crystal	system	theory	remark	result
reaction RhCl(CO)2* → RhCl(CO)* + CO* on Si-terminated MnP-type RhSi(011) (axes b < a < c) precovered with 3.8 N(CH3)2 per nm²	slab area 1.58 × 10⁻¹⁴ cm² per cell	optB88-vdW//rev-vdW-DF2	the same calculation in rev-vdW-DF2 missed its lab check on clean surfaces' barriers	forward barrier E_a,fwd, referenced to the adsorbed reactant 0.97 eV; E_TS − E(gas-phase reactant) -2.37 eV; difference in gas-referenced transition-state energy between the covered and clean surfaces (covered − clean) 0.68 eV
MoOCl₄* → MoCl₄* + O* on Mo(321) precovered with 7.2 CO/nm²	slab area 1.11 × 10⁻¹⁴ cm² per cell	r2SCAN+rVV10//rev-vdW-DF2	the same calculation in rev-vdW-DF2 missed its lab check on clean surfaces' barriers; the layer rearranges into a higher form than its reference, and a lower one may exist; it may split as it lands; the saddle has no imaginary mode on a rigid slab; further bonds break past the saddle	forward barrier E_a,fwd, referenced to the adsorbed reactant 0.22 eV
CH₃C(O)CC(CH₃)O(a) → CH₃CCC(CH₃)O(a) + O(a) on CoSi₂(110)-Co/Si	-	optB88-vdW//rev-vdW-DF2	the same calculation in rev-vdW-DF2 missed its lab check; the surface itself rearranges	forward barrier E_a,fwd, referenced to the adsorbed reactant 0.68 eV
the reaction Al(N(CH3)2)3Cl* → Al(N(CH3)2)3* + Cl* on Al/Ru-terminated RuAl(110)	-	rev-vdW-DF2	this method missed its lab check	forward barrier E_a,fwd, referenced to the adsorbed reactant 0.47 eV
the reaction OC(O)CFO* → CFO* + CO2* on Ir(100)	-	rev-vdW-DF2	this method missed its lab check	forward barrier E_a,fwd, referenced to the adsorbed reactant 0.69 eV
the reaction cyclo[C(CHCH)CH(O)CHCHCH]* → cyclo[C(CHC)CH(O)CHCHCH]* + H* on Rh(100)	-	RPBE//rev-vdW-DF2	-	forward barrier E_a,fwd, referenced to the adsorbed reactant 0.69 eV
reaction chd* → cyclo[CH2CHCHCHCHCH]* + H* on Ru(0001) precovered with 1.3 dmbd per nm²	1.59 nm² cell, chd: 1,3-cyclohexadiene, dmbd: 2,3-dimethylbutadiene	RPBE//rev-vdW-DF2	-	forward barrier E_a,fwd, referenced to the adsorbed reactant 0.15 eV
reaction AlH(acac)* → AlH* + acac* on Al/Cu-terminated η2-CuAl(001) (axes b < c < a)	acac: acetylacetonate	RPBE//rev-vdW-DF2	a much lower path may exist; DFT didn't follow the whole path	forward barrier E_a,fwd, referenced to the adsorbed reactant 1.25 eV
carbon-depositing step CNH* → NH* + C* on aluminum-terminated NiAl(100)	-	rev-vdW-DF2	this method missed its lab check	forward barrier E_a,fwd, referenced to the adsorbed reactant 1.05 eV
the reaction SiBr3I* → SiBr2I* + Br* on Mo/Si-terminated tetragonal MoSi2(110)	-	r2SCAN+rVV10//rev-vdW-DF2	the same calculation in rev-vdW-DF2 missed its lab check; the barrier may be too low, as DFT didn't follow the whole path	forward barrier E_a,fwd, referenced to the adsorbed reactant 0.31 eV; E_TS − E(gas-phase reactant) -2.29 eV